* InGaZnO4 (R3m) containing 1.4×10²¹ cm⁻³ of Ce_Zn defects (11.1% of Zn sites), host crystal with unmixed Ga and Zn layers at its undoped r2SCAN lattice constants, regularly spaced neutral dopants, without spin-orbit effects: TASK on r2SCAN geometries (remark: not checked against measurements) mean energy of the lowest majority-spin Ce f level in the conduction band (above the valence band edge) 3.91 eV, bottom of the lowest majority-spin Ce f level in the conduction band (above the valence band edge) 3.91 eV, top of the lowest majority-spin Ce f level in the conduction band (above the valence band edge) 3.91 eV, filling of the lowest majority-spin Ce f level in the conduction band 93 %, share on Ce of the lowest majority-spin Ce f level in the conduction band 98 %
* MgZnO2 (Pmc21) with Ce on 3.12% of the Mg sites (6.6×10²⁰ cm⁻³), ordered alloy, periodic array of neutral dopants, at the undoped r2SCAN lattice, no spin-orbit coupling: LAK on r2SCAN geometries (remark: not checked against measurements) mean energy of the lowest majority-spin Ce f level in the conduction band (above the valence band edge) 3.08 eV, bottom of the lowest majority-spin Ce f level in the conduction band (above the valence band edge) 3.08 eV, top of the lowest majority-spin Ce f level in the conduction band (above the valence band edge) 3.08 eV, filling of the lowest majority-spin Ce f level in the conduction band 100 %, share on Ce of the lowest majority-spin Ce f level in the conduction band 99 %